Computed values

## orthorhombic Y2AlN3 in Immm, #71
DFT-r2SCAN results
ω_max(Γ) of the simulation cell: 641.2 1/cm

## CsK2H6N3 in Cm
PET-OMat-S (machine-learned potential) results
ω_max(Γ) of the simulation cell: 3371 1/cm

## monoclinic In2Se3 in Cm, #8
HSE06+D3(BJ) results
ω_max(Γ) of the simulation cell: 226.2 1/cm

## orthorhombic Rb3TaTe2Po2 in Fmm2, #42
PET-MAD-S 1.6 (machine-learned potential) results
ω_max(Γ) of the simulation cell: 214.9 1/cm

## GePSe in P-1
rVV10 results
ω_max(Γ) of the simulation cell: 391.6 1/cm

## monoclinic LiScSSe in Cc, #9
DFT-r2SCAN results
ω_max(Γ) of the simulation cell: 350.8 1/cm

## monoclinic LaMoN3 in P21/m, #11
DFT-PBEsol results
ω_max(Γ) of the simulation cell: 922.5 1/cm

## Ag3NiIn2 in Pm
DFT-PBEsol results
ω_max(Γ) of the simulation cell: 190.8 1/cm

## MgAg2SiSe4 in I-42m
DFT-HSE06 results
ω_max(Γ) of the simulation cell: 421.4 1/cm

## monoclinic NaLiCa2SbP in Pm, #6
DFT-r2SCAN results
ω_max(Γ) of the simulation cell: 340.4 1/cm

## monoclinic ZnHgO2 in C2/c, #15
DFT-PBEsol results
ω_max(Γ) of the simulation cell: 606.0 1/cm

## cubic CaSi2 in P4332, #212
MACE-MPA-0 (machine-learned potential) results
ω_max(Γ) of the simulation cell: 382.1 1/cm